DFT results

DFT-r2SCAN predicts that Sc3WFe8 (space group R3m) has a W-projected spin moment magnitude from a calculation with spin-orbit coupling of 0.87 μB, a Fe-projected spin moment magnitude from a calculation with spin-orbit coupling of 2.48 μB and a net spin magnetisation including spin-orbit coupling of 14.76 μB per formula unit.